Si(110) surface with all other sites capped by H, band of the antisymmetric Sn-Cl stretch of Cl bonded to Sn (2 modes per cell) at the reacting site after the step SnCl4(g) → SnCl3* + Cl* (at two bonded surface atoms (bare Si and bare Si)), 1.3 nm² cell | r²SCAN+rVV10 (remark: the product may have lower forms) | average bond length for the stretching mode 2.341 angstrom | Cartesian force constant of the bonded pair projected onto the bond axis 11.7 eV/Å²
α-cristobalite SiO2(101) with 4.9 single silanols per nm², band of the Si-O stretch of OH bonded to Si (mixed with the motion of the slab's own bonds; the lower in wavenumber of 2 such; 2 modes per cell) at the reacting site before the step O-HfCl3* + O → O-HfOCl2* + Cl (earlier: HfCl4 binds at O-H and loses Cl as HCl), 1.6 nm² cell | PBEsol | average bond length for the stretching mode 1.641 angstrom
hydroxylated alpha-Al2O3 (0001) carrying 15.3 × 10¹⁴ bridging OH/cm², band of the symmetric Si-C stretch of CH3 bonded to Si (one mode per cell) at the reacting site before the step O-SiMe3* + TiCl4 → O-TiCl3* + SiMe3Cl (earlier: SiMe3(NMe2) binds at O-H and loses NMe2 as HNMe2), 1.4 nm² cell | rev-vdW-DF2 | average bond length for the stretching mode 1.894 angstrom
(0001) face of beta-Si3N4 carrying 6.0 NH2 sites and 6.0 NH sites per nm², band of the antisymmetric Hf-N stretch of NH2 bonded to Hf (mixed with the rock of NH2 bonded to Hf; one mode per cell) at the reacting site after the step N-Hf(NH2)(NEtMe)2* + NH3 → N-Hf(NH2)2(NEtMe)* + HNEtMe (earlier: Hf(NEtMe)4 binds at N-H and loses NEtMe as HNEtMe, then NH3 replaces the grafted group's NEtMe with NH2, releasing HNEtMe), 1.5 nm² cell | PBEsol (remark: the product may have lower forms) | average bond length for the stretching mode 2.087 angstrom
adsorbate-free Ru(0001), band of the symmetric C-H stretch of CH3 bonded to three Ru (one mode per cell) at the reacting site after the step InMe3 → InMe2* + Me*, 1.0 nm² cell | PBEsol (remark: the product may have lower forms) | average bond length for the stretching mode 1.135 angstrom
hydroxylated monoclinic HfO2(001), with 7.6 bridging OH per nm², band of the Hf-O stretch of O bonded to Hf and Mo (mixed with the antisymmetric Hf-O stretch of OH bonded to two Hf; one mode per cell) at the reacting site after the step O-H* + MoO2Cl2 → O-MoO2Cl* + HCl, 1.1 nm² cell | r²SCAN+rVV10 (remark: the product may have lower forms) | average bond length for the stretching mode 2.277 angstrom | Cartesian force constant of the bonded pair projected onto the bond axis 0.8 eV/Å²